{"formula": "MgIn2Se2Te2", "sg": "C2", "xc": "SevenNet-0 (machine-learned potential)", "remark": "without LO-TO splitting", "highest-frequency Γ mode without LO–TO splitting [cm^-1]": 243}
{"formula": "SrBi2Se6", "sg": "P-31m", "xc": "SevenNet-0 (machine-learned potential)", "remark": "without LO-TO splitting", "highest-frequency Γ mode without LO–TO splitting [cm^-1]": 154}
{"formula": "Ti2FeCu9", "sg": "P4/mmm", "xc": "PET-OMat-S (machine-learned potential)", "remark": "without LO-TO splitting", "highest-frequency Γ mode without LO–TO splitting [cm^-1]": 233}
{"formula": "Ba6CdAu", "sg": "I4/mmm", "xc": "DFT-PBEsol", "remark": "without LO-TO splitting", "highest-frequency Γ mode without LO–TO splitting [cm^-1]": 102}
{"formula": "Nb7Cu", "sg": "I4/mmm", "xc": "GFN1-xTB (tight binding)", "remark": "without LO-TO splitting", "highest-frequency Γ mode without LO–TO splitting [cm^-1]": 169}
{"formula": "V2AlO6", "sg": "C2/m", "xc": "SevenNet-l3i5 (machine-learned potential)", "remark": "doubtful: it relaxed to a cell whose proportions differ from the given one's by over 8%; without LO-TO splitting", "highest-frequency Γ mode without LO–TO splitting [cm^-1]": 934}
{"formula": "C10H12N2", "sg": "P-1", "xc": "r²SCAN+D3(BJ)", "remark": "without LO-TO splitting", "highest-frequency Γ mode without LO–TO splitting [cm^-1]": 3268}
{"formula": "Sc3Hf2NbIr6", "sg": "Cmmm", "xc": "MACE-MPA-0 (machine-learned potential)", "remark": "without LO-TO splitting", "highest-frequency Γ mode without LO–TO splitting [cm^-1]": 269}
{"formula": "C7H8Se", "sg": "P2_1", "case": "pressure: 2 GPa", "xc": "rVV10", "remark": "without LO-TO splitting", "highest-frequency Γ mode without LO–TO splitting [cm^-1]": 3152}
{"formula": "Ni2AgAl4", "sg": "R-3m", "xc": "DFT-PBEsol", "remark": "without LO-TO splitting", "highest-frequency Γ mode without LO–TO splitting [cm^-1]": 328}
{"formula": "Sc3CoAl", "sg": "P63/mmc", "xc": "MACE-MPA-0 (machine-learned potential)", "remark": "without LO-TO splitting", "highest-frequency Γ mode without LO–TO splitting [cm^-1]": 275}
{"formula": "PtNi2CuCo4", "sg": "P4mm", "xc": "DFT-PBEsol", "remark": "without LO-TO splitting", "highest-frequency Γ mode without LO–TO splitting [cm^-1]": 278}
{"formula": "Mg4Pt2PdAu", "sg": "R-3m", "xc": "EAM (force field)", "remark": "without LO-TO splitting", "highest-frequency Γ mode without LO–TO splitting [cm^-1]": 302}
{"formula": "KUF6", "sg": "R-3", "xc": "SevenNet-l3i5 (machine-learned potential)", "remark": "without LO-TO splitting", "highest-frequency Γ mode without LO–TO splitting [cm^-1]": 569}
{"formula": "Ta4SnC2S", "sg": "P-6m2", "xc": "PET-MAD-S 1.6 (machine-learned potential)", "remark": "without LO-TO splitting", "highest-frequency Γ mode without LO–TO splitting [cm^-1]": 614}
{"formula": "Pb2SnTiO6", "sg": "R3m", "xc": "DFT-PBEsol", "remark": "without LO-TO splitting", "highest-frequency Γ mode without LO–TO splitting [cm^-1]": 775}
{"formula": "SnGeSi10", "sg": "P3m1", "xc": "DFT-PBEsol", "remark": "without LO-TO splitting", "highest-frequency Γ mode without LO–TO splitting [cm^-1]": 492}
{"formula": "Zr2TiSi2", "sg": "P4/mbm", "xc": "PET-OMAD-S (machine-learned potential)", "remark": "without LO-TO splitting", "highest-frequency Γ mode without LO–TO splitting [cm^-1]": 414}
{"formula": "MnFe14Co", "sg": "Cmmm", "xc": "PET-OMat-S (machine-learned potential)", "remark": "without LO-TO splitting", "highest-frequency Γ mode without LO–TO splitting [cm^-1]": 312}
{"formula": "SrSc2ZrO6", "sg": "P4/mmm", "xc": "SevenNet-0 (machine-learned potential)", "remark": "without LO-TO splitting", "highest-frequency Γ mode without LO–TO splitting [cm^-1]": 795}
{"formula": "Mn2Fe3Ni5", "sg": "P4/mmm", "xc": "MACE-MPA-0 (machine-learned potential)", "remark": "without LO-TO splitting", "highest-frequency Γ mode without LO–TO splitting [cm^-1]": 254}
{"formula": "LiBa2CuP2", "sg": "P-6m2", "xc": "PET-OMat-S (machine-learned potential)", "remark": "without LO-TO splitting", "highest-frequency Γ mode without LO–TO splitting [cm^-1]": 396}
{"formula": "Zn3Al2O6", "sg": "R3m", "xc": "MACE-MPA-0 (machine-learned potential)", "remark": "without LO-TO splitting", "highest-frequency Γ mode without LO–TO splitting [cm^-1]": 684}
{"formula": "Lu2SbO2", "sg": "I4/mmm", "xc": "DFT-PBEsol", "remark": "without LO-TO splitting", "highest-frequency Γ mode without LO–TO splitting [cm^-1]": 575}
{"formula": "PtAu2Ni4", "sg": "Cmmm", "xc": "EAM (force field)", "remark": "without LO-TO splitting", "highest-frequency Γ mode without LO–TO splitting [cm^-1]": 267}
{"formula": "YHfN2", "sg": "R-3m", "xc": "PET-OMat-S (machine-learned potential)", "remark": "without LO-TO splitting", "highest-frequency Γ mode without LO–TO splitting [cm^-1]": 535}
{"formula": "InAl11O17", "sg": "P63/mmc", "case": "+2% biaxial strain in the (10-10) plane", "xc": "DFT-r2SCAN", "remark": "without LO-TO splitting", "highest-frequency Γ mode without LO–TO splitting [cm^-1]": 951}
{"formula": "Sc5Al3", "sg": "P4/mmm", "xc": "MACE-MPA-0 (machine-learned potential)", "remark": "without LO-TO splitting", "highest-frequency Γ mode without LO–TO splitting [cm^-1]": 267}
{"formula": "Ti4InPbN2", "sg": "P-6m2", "xc": "PET-MAD-S 1.6 (machine-learned potential)", "remark": "without LO-TO splitting", "highest-frequency Γ mode without LO–TO splitting [cm^-1]": 525}
{"formula": "W2GaC", "sg": "R3m", "xc": "DFT-PBEsol", "remark": "without LO-TO splitting", "highest-frequency Γ mode without LO–TO splitting [cm^-1]": 691}
{"formula": "C6H12N2S4", "sg": "P-1", "case": "pressure: 4 GPa", "xc": "r²SCAN+D3(BJ)", "remark": "without LO-TO splitting", "highest-frequency Γ mode without LO–TO splitting [cm^-1]": 3271}
{"formula": "CaAl2S4", "sg": "I422", "case": "-1.6% [100] uniaxial strain", "xc": "DFT-PBEsol", "remark": "without LO-TO splitting", "highest-frequency Γ mode without LO–TO splitting [cm^-1]": 508}